First-principles data

Formula  Space group  Case  Method  Remark  Result
beta-trisilicon tetranitride  No. 176  silicon vacancy, spin-polarized, total moment 1 μB at charge state -3 and 0 μB at charge state -4  DFT-HSE06  an unsure charge correction; such values missed their lab check  lattice relaxation energy in charge state -3, starting from the relaxed structure of charge state -4 0.78 eV; S (q = -3, from the q = -4 geometry) 12; effective mode energy in charge state -3, one-dimensional -3/-4 configuration coordinate 56 meV; lattice relaxation energy in charge state -4, starting from the relaxed structure of charge state -3 0.88 eV; S (q = -4, from the q = -3 geometry) 13; effective mode energy in charge state -4, one-dimensional -3/-4 configuration coordinate 60 meV
α-quartz silicon(IV) oxide  No. 154  iridium interstitial, net magnetization 0 μB (q = -1), 1 μB (q = -2), metastable geometry for q = -1  DFT-HSE06  such values missed their lab check  lattice relaxation energy in charge state -1, starting from the relaxed structure of charge state -2 1.35 eV; S (q = -1, from the q = -2 geometry) 53; effective mode energy in charge state -1, one-dimensional -1/-2 configuration coordinate 20 meV; lattice relaxation energy in charge state -2, starting from the relaxed structure of charge state -1 1.58 eV; S (q = -2, from the q = -1 geometry) 63; effective mode energy in charge state -2, one-dimensional -1/-2 configuration coordinate 21 meV
elemental silicon-I  -  carbon substitutional adjacent to a monovacancy, spin-polarized, total moment 1 μB at charge state +1 and 0 μB at charge state 0  DFT-r2SCAN  the spin is unsure; may be a broken-symmetry spin state; such values missed their lab check  lattice relaxation energy in charge state +1, starting from the relaxed structure of charge state 0 0.12 eV; S (q = +1, from the q = 0 geometry) 10; effective mode energy in charge state +1, one-dimensional +1/0 configuration coordinate 12 meV; lattice relaxation energy in charge state 0, starting from the relaxed structure of charge state +1 0.16 eV; S (q = 0, from the q = +1 geometry) 12; effective mode energy in charge state 0, one-dimensional +1/0 configuration coordinate 13 meV
β-gallia  No. 12  manganese-for-gallium substitution, at the Ga site with 6 O neighbors (average distance 2.00 Å), spin moment 3 μB in the +1 charge state and 4 μB in the 0 charge state  DFT-HSE06  such values missed their lab check  lattice relaxation energy in charge state +1, starting from the relaxed structure of charge state 0 1.25 eV; S (q = +1, from the q = 0 geometry) 24; effective mode energy in charge state +1, one-dimensional +1/0 configuration coordinate 48 meV; lattice relaxation energy in charge state 0, starting from the relaxed structure of charge state +1 1.35 eV; S (q = 0, from the q = +1 geometry) 29; effective mode energy in charge state 0, one-dimensional +1/0 configuration coordinate 42 meV
4H-carborundum  -  tungsten interstitial, spin-polarized, total moment 1 μB at charge state +1 and 0 μB at charge state 0  HISS  such values missed their lab check  lattice relaxation energy in charge state +1, starting from the relaxed structure of charge state 0 0.48 eV; S (q = +1, from the q = 0 geometry) 12; effective mode energy in charge state +1, one-dimensional +1/0 configuration coordinate 36 meV; lattice relaxation energy in charge state 0, starting from the relaxed structure of charge state +1 0.44 eV; S (q = 0, from the q = +1 geometry) 9.5; effective mode energy in charge state 0, one-dimensional +1/0 configuration coordinate 40 meV
wurtzite gallium mononitride  No. 186  germanium-for-nitrogen substitution, spin-polarized, total moment 2 μB at charge state +1 and 1 μB at charge state 0  HISS  such values missed their lab check  lattice relaxation energy in charge state +1, starting from the relaxed structure of charge state 0 0.58 eV; S (q = +1, from the q = 0 geometry) 14; effective mode energy in charge state +1, one-dimensional +1/0 configuration coordinate 35 meV; lattice relaxation energy in charge state 0, starting from the relaxed structure of charge state +1 0.63 eV; S (q = 0, from the q = +1 geometry) 14; effective mode energy in charge state 0, one-dimensional +1/0 configuration coordinate 39 meV
α-aluminium oxide  No. 167  carbon interstitial, spin-polarized, total moment 1 μB at charge state -1 and 0 μB at charge state -2  HISS  such values missed their lab check  lattice relaxation energy in charge state -1, starting from the relaxed structure of charge state -2 1.80 eV; S (q = -1, from the q = -2 geometry) 42; effective mode energy in charge state -1, one-dimensional -1/-2 configuration coordinate 36 meV; lattice relaxation energy in charge state -2, starting from the relaxed structure of charge state -1 2.24 eV; S (q = -2, from the q = -1 geometry) 36; effective mode energy in charge state -2, one-dimensional -1/-2 configuration coordinate 58 meV
monoclinic HfO2  P21/c  interstitial H, net spin 0 μB at charge +1 and 1 μB at charge 0, in a metastable form at charge 0  DFT-r2SCAN  one charge is never the lowest (negative U); one charge would lose its carrier to a band; such values missed their lab check  lattice relaxation energy in charge state +1, starting from the relaxed structure of charge state 0 0.78 eV; S (q = +1, from the q = 0 geometry) 18; effective mode energy in charge state +1, one-dimensional +1/0 configuration coordinate 33 meV; effective mode energy in charge state 0, one-dimensional +1/0 configuration coordinate 22 meV
monoclinic zirconium oxide  -  ruthenium-for-zirconium substitution, spin-polarized, total moment 2 μB at charge state +2 and 3 μB at charge state +1  DD-r²SCAN  the spin is unsure; a lower electronic state was found; from an extrapolated curve; such values missed their lab check  lattice relaxation energy in charge state +2, starting from the relaxed structure of charge state +1 1.11 eV; S (q = +2, from the q = +1 geometry) 28
indium gallium zinc oxide  No. 10  gallium vacancy adjacent to an oxygen vacancy, ordered-cation model, O site with local environment Ga×2, Zn×2, mean 1.99 Å, N↑ − N↓ equivalent to 1 μB at q = 0 and 0 μB at q = -1  DD-r²SCAN  such values missed their lab check  lattice relaxation energy in charge state 0, starting from the relaxed structure of charge state -1 1.05 eV; S (q = 0, from the q = -1 geometry) 36; effective mode energy in charge state 0, one-dimensional 0/-1 configuration coordinate 25 meV; lattice relaxation energy in charge state -1, starting from the relaxed structure of charge state 0 1.35 eV; S (q = -1, from the q = 0 geometry) 40; effective mode energy in charge state -1, one-dimensional 0/-1 configuration coordinate 30 meV
bixbyite indium sesquioxide  No. 206  chromium-for-indium substitution, 6-fold O-coordinated In site, mean distance 2.18 Å, total magnetic moment 2 μB for q = +1 and 3 μB for q = 0, metastable configuration for q = +1  DD-r²SCAN  such values missed their lab check  lattice relaxation energy in charge state +1, starting from the relaxed structure of charge state 0 0.91 eV; S (q = +1, from the q = 0 geometry) 16; effective mode energy in charge state +1, one-dimensional +1/0 configuration coordinate 53 meV; lattice relaxation energy in charge state 0, starting from the relaxed structure of charge state +1 0.98 eV; S (q = 0, from the q = +1 geometry) 18; effective mode energy in charge state 0, one-dimensional +1/0 configuration coordinate 51 meV
diamond-cubic Ge  Fd-3m  Fe on Ge's site, net spin 2 μB at charge 0 and 3 μB at charge -1, in a metastable form at charge -1  DD-r²SCAN  the spin is unsure; may be a broken-symmetry spin state; a lower electronic state was found; depends on the cell's size; such values missed their lab check  lattice relaxation energy in charge state 0, starting from the relaxed structure of charge state -1 0.03 eV; S (q = 0, from the q = -1 geometry) 3.6; effective mode energy in charge state 0, one-dimensional 0/-1 configuration coordinate 8 meV; lattice relaxation energy in charge state -1, starting from the relaxed structure of charge state 0 0.05 eV; S (q = -1, from the q = 0 geometry) 5.1; effective mode energy in charge state -1, one-dimensional 0/-1 configuration coordinate 10 meV
zinc-blende GaP  F-43m  Au on Ga's site, net spin 1 μB at charge -1 and 0 μB at charge -2  HISS  such values missed their lab check  lattice relaxation energy in charge state -1, starting from the relaxed structure of charge state -2 0.16 eV; S (q = -1, from the q = -2 geometry) 9.0; effective mode energy in charge state -1, one-dimensional -1/-2 configuration coordinate 16 meV; lattice relaxation energy in charge state -2, starting from the relaxed structure of charge state -1 0.16 eV; S (q = -2, from the q = -1 geometry) 8.9; effective mode energy in charge state -2, one-dimensional -1/-2 configuration coordinate 16 meV
hafnium zirconate  No. 7  cobalt-for-hafnium substitution, net magnetization 4 μB (q = +1), 5 μB (q = 0), metastable geometry for q = +1  DFT-HSE06  the same atoms are lower as another defect; may be a broken-symmetry spin state; from an extrapolated curve; such values missed their lab check  lattice relaxation energy in charge state +1, starting from the relaxed structure of charge state 0 0.86 eV; S (q = +1, from the q = 0 geometry) 26
zinc-blende SiGe  F-43m  Ta on Si's site, an ordered alloy, net spin 0 μB at charge +1 and 1 μB at charge 0, in a metastable form at charge +1  DFT-HSE06  such values missed their lab check  lattice relaxation energy in charge state +1, starting from the relaxed structure of charge state 0 0.03 eV; S (q = +1, from the q = 0 geometry) 1.6; effective mode energy in charge state +1, one-dimensional +1/0 configuration coordinate 20 meV; lattice relaxation energy in charge state 0, starting from the relaxed structure of charge state +1 0.03 eV; S (q = 0, from the q = +1 geometry) 1.6; effective mode energy in charge state 0, one-dimensional +1/0 configuration coordinate 20 meV